formula; space group; case; functional; remark; result
Pt3Ni3Sn2; P-4m2; -0.8% uniaxial deformation along [110]; DFT-PBEsol; -; average Poisson strain 0.256 %
CoCl2; -; 2D form, +3.6% in-plane biaxial strain; MACE-MPA-0 (machine-learned potential); -; wavenumber of the lowest-lying optical phonon at the Brillouin zone centre (negative if imaginary) 124.2 cm-1
PbBi2Se4; -; 2D form, +3% in-plane uniaxial strain perpendicular to the shortest lattice vector, other dimensions fixed; WC; -; E_vac − E_CBM 5.31 eV
TiSiC2; P3m1; -2.4% uniaxial deformation along [1-100]; DFT-HSE06; -; calculated bandgap energy 1.51 eV
WIr3O8; Cmmm; -; DFT (LDA); -; density of states N(E) averaged over approximately E_F ± 0.4 eV 0.443 states/eV per atom
ordered ZnSe0.5Te0.5; P3m1; -; DFT-r2SCAN; -; volume 25.4 Å^3/atom
ordered Na0.5Li0.5AuGe; Imm2; +2.4% isotropic strain within the (100) plane; DFT-r2SCAN; -; "density of states N(E) averaged over approximately E_F ± 0.2 eV 0.254 states/eV per atom; strain-induced change in total energy 3.990 meV atom⁻¹; average in-plane normal stress (+ tensile, − compressive) 1.402 GPa"
Ta4CN3; P-3m1; -; MACE-MPA-0 (machine-learned potential); -; compression modulus 342 GPa
CuGaI4; I-4; under biaxial strain of +2.25% in the (001) plane, other dimensions fixed; DFT-PBE; -; average electron effective mass 0.81 mₑ
PbSbAsO6; P-31c; +2.4% biaxial strain in the (0001) plane; DFT-PBEsol; -; average electron effective mass 0.38 mₑ
HfSn2S3Se3; Cm; -; optB88-vdW; -; volume 25.4 Å^3/atom
Ga2Al4AsPSb4; P3m1; -; PBEsol+D3(BJ); doubtful: the gap is so narrow that the bands may be crossed or inverted; calculated smallest direct gap 0.031 eV
Pd4ZnPb; P-6m2; -; DFT-PBE; -; density of states N(E) averaged over approximately E_F ± 0.2 eV 0.396 states/eV per atom
Cu2InAlO4; P-3m1; -; SevenNet-l3i5+D3(BJ) (machine-learned potential); -; enthalpy of formation -1.53 eV per atom
Ga2Al2B3As7; I-4m2; -; PET-MAD-S 1.6 (machine-learned potential); -; enthalpy of formation -0.16 eV per atom
ordered Ba0.5Sr0.5TiO3; Amm2; -1.5% uniaxial deformation along [010]; rigid-ion Morse (force field); doubtful; volume 12.4 Å^3/atom